DFT results

formula & symmetry & functional & mixing energy relative to WMoSe$_4$ and WHfSe$_4$ in the Cm structure [meV/atom] \\
\hline
tungsten hafnium molybdenum selenide W₂HfMoSe₈ & P1, triclinic & rev-vdW-DF2 & 26.74 \\